- SiH(GeH3)2–H molecule in an aqueous medium, starting structure, before any attack on the bond at the dash: ωB97M-V/SMD//B3LYP-D4 Si-H Wiberg bond order (bond to the leaving group) 0.96, intrinsic atomic orbital charge on the central Si 0.28 e, intrinsic atomic orbital charge on the leaving H -0.12 e, HOMO energy -9.557 eV, LUMO energy (may be a diffuse state) 1.316 eV
- second transition state in the aqueous cleavage of the Si-H bond of Si(OSiH3)3-H (a cluster model of silicon's native oxide) by OH⁻ with N(CH3)4⁺, 3 further explicit waters, etchant at 1 mol/L, its parts already together, associative path; at this point: Si-H breaks: ωB97M-V/SMD//B3LYP-D4 Si-H Wiberg bond order (bond to the leaving group) 0.20, intrinsic atomic orbital charge on the central Si 1.83 e, intrinsic atomic orbital charge on the leaving H -0.42 e
- transition state in the aqueous oxidation of the Si-H bond of SiH(SiH3)2-H (a cluster model of silicon) by Cl2, 3 further explicit waters, etchant at 1 mol/L, one-step oxidation; at this point: Si-O forms, H-Cl forms, Si-H breaks, Cl-Cl breaks and 2 H transfers: ωB97M-V/SMD//B3LYP-D4 Si-H Wiberg bond order (bond to the leaving group) 0.78, intrinsic atomic orbital charge on the central Si 0.25 e, intrinsic atomic orbital charge on the leaving H -0.15 e, Si-O Wiberg bond order (forming bond) 0.06
- first intermediate in the aqueous cleavage of the Si-H bond of Si(OH)3-H by OH⁻, 3 further explicit waters, etchant at 1 mol/L, associative path; at this point: adduct: ωB97M-V/SMD//B3LYP-D4 Si-H Wiberg bond order (bond to the leaving group) 0.74, intrinsic atomic orbital charge on the central Si 1.63 e, intrinsic atomic orbital charge on the leaving H -0.34 e
- first transition state in the aqueous cleavage of the Si-H bond of Si(GeH3)3-H (a cluster model of SiGe) by OH⁻, 3 further explicit waters, etchant at 1 mol/L, associative path; at this point: Si-O forms: ωB97M-V/SMD//B3LYP-D4 Si-H Wiberg bond order (bond to the leaving group) 0.94, intrinsic atomic orbital charge on the central Si 0.28 e, intrinsic atomic orbital charge on the leaving H -0.12 e, Si-O Wiberg bond order (forming bond) 0.14
- first transition state in the aqueous oxidation of the Si-H bond of Si(OH)-H on an edge of a ten-atom cage cut from silicon and capped with H, as on a (100) face (a cluster model of silicon) by HO2⁻, 3 further explicit waters, etchant at 1 mol/L, multistep oxidation; at this point: Si-O forms: ωB97M-V/SMD//B3LYP-D4 Si-H Wiberg bond order (bond to the leaving group) 0.82, intrinsic atomic orbital charge on the central Si 0.76 e, intrinsic atomic orbital charge on the leaving H -0.22 e, Si-O Wiberg bond order (forming bond) 0.20
- second intermediate in the aqueous cleavage of the Si-H bond of Si(SiH3)(NH2)(OH)-H (a cluster model of silicon with nitrogen) by F⁻, 3 further explicit waters, etchant at 1 mol/L, associative path; at this point: adduct: ωB97M-V/SMD//B3LYP-D4 Si-H Wiberg bond order (bond to the leaving group) 0.84, intrinsic atomic orbital charge on the central Si 1.26 e, intrinsic atomic orbital charge on the leaving H -0.23 e, Si-F Wiberg bond order (new bond) 0.45
- first transition state in the aqueous cleavage of the Si-H bond of Si(OSiH3)3-H (a cluster model of silicon's native oxide) by water (helped by H3PO4), 3 further explicit waters, etchant at 1 mol/L, associative path; at this point: Si-O forms: ωB97M-V/SMD//B3LYP-D4 Si-H Wiberg bond order (bond to the leaving group) 0.85, intrinsic atomic orbital charge on the central Si 1.62 e, intrinsic atomic orbital charge on the leaving H -0.19 e, Si-O Wiberg bond order (forming bond) 0.24
- intermediate in the aqueous oxidation of the Si-H bond of SiH(SiH3)2-H (a cluster model of silicon) by H2O2 with F⁻, 3 further explicit waters, etchant at 1 mol/L, its parts already together, multistep oxidation; at this point: adduct: ωB97M-V/SMD//B3LYP-D4 Si-H Wiberg bond order (bond to the leaving group) 0.91, intrinsic atomic orbital charge on the central Si 0.49 e, intrinsic atomic orbital charge on the leaving H -0.16 e, Si-F Wiberg bond order (new bond) 0.26
- intermediate in the aqueous cleavage of the Si-H bond of Si(GeH3)(OH)2-H (a cluster model of SiGe) by OH⁻, 3 further explicit waters, etchant at 1 mol/L, associative path; at this point: adduct: ωB97M-V/SMD//B3LYP-D4 Si-H Wiberg bond order (bond to the leaving group) 0.81, intrinsic atomic orbital charge on the central Si 1.39 e, intrinsic atomic orbital charge on the leaving H -0.24 e
- second transition state in the aqueous cleavage of the Si-H bond of Si(SiH3)3-H (a cluster model of silicon) by HF2⁻, 3 further explicit waters, etchant at 1 mol/L, associative path; at this point: Si-H breaks and H transfer: ωB97M-V/SMD//B3LYP-D4 Si-H Wiberg bond order (bond to the leaving group) 0.26, intrinsic atomic orbital charge on the central Si 0.43 e, intrinsic atomic orbital charge on the leaving H -0.27 e
- intermediate in the aqueous oxidation of the Si-H bond of Si(SiH3)(NH2)(OH)-H (a cluster model of silicon with nitrogen) by peracetic acid, 3 further explicit waters, etchant at 1 mol/L, multistep oxidation; at this point: adduct: ωB97M-V/SMD//B3LYP-D4 Si-H Wiberg bond order (bond to the leaving group) 0.84, intrinsic atomic orbital charge on the central Si 1.14 e, intrinsic atomic orbital charge on the leaving H -0.20 e
- first transition state in the aqueous cleavage of the Si-H bond of Si(OSiH3)3-H (a cluster model of silicon's native oxide) by HF2⁻ with NH4⁺, 3 further explicit waters, etchant at 1 mol/L, its parts already together, associative path; at this point: Si-F forms: ωB97M-V/SMD//B3LYP-D4 Si-H Wiberg bond order (bond to the leaving group) 0.84, intrinsic atomic orbital charge on the central Si 1.64 e, intrinsic atomic orbital charge on the leaving H -0.20 e, Si-F Wiberg bond order (forming bond) 0.16
- the intermediate in the aqueous oxidation of the Si-H bond of Si(SiH3)3-H (a cluster model of silicon) by HO2⁻, 3 further explicit waters, etchant at 1 mol/L, multistep oxidation; at this point: adduct: ωB97M-V/SMD//B3LYP-D4 Si-H Wiberg bond order (bond to the leaving group) 0.71, intrinsic atomic orbital charge on the central Si 0.23 e, intrinsic atomic orbital charge on the leaving H -0.28 e, Si-O Wiberg bond order (new bond) 0.32
- first transition state in the aqueous oxidation of the Si-H bond of Si(OH)3-H by HO2⁻, 3 further explicit waters, etchant at 1 mol/L, multistep oxidation; at this point: Si-O forms: ωB97M-V/SMD//B3LYP-D4 Si-H Wiberg bond order (bond to the leaving group) 0.82, intrinsic atomic orbital charge on the central Si 1.66 e, intrinsic atomic orbital charge on the leaving H -0.24 e, Si-O Wiberg bond order (forming bond) 0.17
- second transition state in the aqueous cleavage of the Si-H bond of Si(OH)2F-H by water, 3 further explicit waters, in pure water, associative path; at this point: Si-H breaks and H transfer: ωB97M-V/SMD//B3LYP-D4 Si-H Wiberg bond order (bond to the leaving group) 0.31, intrinsic atomic orbital charge on the central Si 1.88 e, intrinsic atomic orbital charge on the leaving H -0.24 e